First-principles data

formula	case	method	remark	result
superlattice extrinsic stacking fault on (1 1 1) with displacement vector 1/3[-1 -1 2] on each of two planes in L12 Al3Lu	-	PBEsol + Landauer transport	the same calculation in r2SCAN missed its lab check on pure metals' clean boundaries	area-normalized resistance 0.924 fΩ m²; mean electron reflectivity 34.8 %; Landauer conductance per unit area 0.3765 ×10¹⁵ S/m²
the extrinsic stacking fault on (1 1 1) with displacement vector 1/6[1 1 -2] on each of two planes in fcc Au	-	LAK + Landauer transport	the same calculation in r2SCAN missed its lab check	area-normalized resistance 0.0343 fΩ m²; mean electron reflectivity 2.83 %; Landauer conductance per unit area 0.8255 ×10¹⁵ S/m²
the (32-51) twin boundary in WC-type WC	-	PBEsol + Landauer transport	the same calculation in r2SCAN missed its lab check on pure metals' clean boundaries; a lower structure may exist	area-normalized resistance 9.53 fΩ m²; mean electron reflectivity 74.3 %; Landauer conductance per unit area 0.07794 ×10¹⁵ S/m²
L1_2 Al3Sc(111)/F/L1_2 Al3Sc(111) junction with 11.5 F atoms/nm²	listed from the bottom up, close-packed rows parallel, the two leads twinned	PBEsol + Landauer transport	the same calculation in r2SCAN missed its lab check on sharp joins of pure metals; an idealized interface; a lower structure may exist	area-normalized resistance 3.43 fΩ m²; mean electron reflectivity 65.0 %; Landauer conductance per unit area 0.1896 ×10¹⁵ S/m²
(10-12)[1-210] symmetric tilt grain boundary in AlB2-type TiB2	-	PBEsol + Landauer transport	the same calculation in r2SCAN missed its lab check on pure metals' clean boundaries	area-normalized resistance 3.54 fΩ m²; mean electron reflectivity 52.3 %; Landauer conductance per unit area 0.1477 ×10¹⁵ S/m²
Σ11 (77-1)/(-5-57)[1-10] asymmetric tilt grain boundary in rock-salt TiN	-	LAK + Landauer transport	the same calculation in r2SCAN missed its lab check on pure metals' clean boundaries	area-normalized resistance 1.22 fΩ m²; mean electron reflection probability for incidence from the (77-1) grain 60.5 %; mean electron reflection probability for incidence from the (-5-57) grain 61.9 %; Landauer conductance per unit area 0.5006 ×10¹⁵ S/m²
D513 Ni2Al3(11-20) / 7.4 Cl atoms per nm² / D513 Ni2Al3(11-20) junction	listed from the bottom up, close-packed rows parallel	LAK + Landauer transport	the same calculation in r2SCAN missed its lab check on sharp joins of pure metals; an idealized interface; a lower structure may exist	area-normalized resistance 4.33 fΩ m²; mean electron reflectivity 70.4 %; Landauer conductance per unit area 0.1626 ×10¹⁵ S/m²
fcc Al(111)/F/fcc Al(111) junction with 8 F atoms per nm²	listed from the bottom up, close-packed rows parallel, the two leads twinned	r2SCAN + Landauer transport	this method missed its lab check on sharp joins of pure metals; an idealized interface	area-normalized resistance 1.90 fΩ m²; mean electron reflectivity 72.7 %; Landauer conductance per unit area 0.3820 ×10¹⁵ S/m²
CsCl-type NiAl(110)/6.9 Si atoms per nm²/CsCl-type NiAl(110) junction	listed from the bottom up, close-packed rows parallel	PBEsol + Landauer transport	the same calculation in r2SCAN missed its lab check on sharp joins of pure metals; an idealized interface; a lower structure may exist	area-normalized resistance 0.594 fΩ m²; mean electron reflectivity 38.0 %; Landauer conductance per unit area 0.6397 ×10¹⁵ S/m²
Al-terminated θ-CuAl2(110) / 4 atomic planes of Mo2N (fcc metal with ordered N in half of its octahedral holes)(001) / Al-terminated θ-CuAl2(110) junction	listed from the bottom up, matched at 5:6:5 surface cells, strained by up to 3.2%, each crystal's close-packed rows turned from the last one's by 16° then 16°	LAK + Landauer transport	the same calculation in r2SCAN missed its lab check on sharp joins of pure metals; an idealized interface; may not be converged; a lower structure may exist	area-normalized resistance 3.52 fΩ m²; mean electron reflectivity 75.5 %; Landauer conductance per unit area 0.2144 ×10¹⁵ S/m²
Al-terminated θ-CuAl2(110) / about 10 Å of melt-quenched TaN / Al-terminated θ-CuAl2(110) junction	the lowest in energy of 3 small samples, listed from the bottom up, close-packed rows parallel	r2SCAN + Landauer transport	this method missed its lab check on sharp joins of pure metals; a learned potential made the glass	area-normalized resistance 4.90 fΩ m²; mean electron reflectivity 81.3 %; Landauer conductance per unit area 0.1660 ×10¹⁵ S/m²
(11-22)[1-100] symmetric tilt GB in hcp Os	-	r2SCAN + Landauer transport	this method missed its lab check	area-normalized resistance 0.542 fΩ m²; mean electron reflectivity 42.8 %; Landauer conductance per unit area 0.7903 ×10¹⁵ S/m²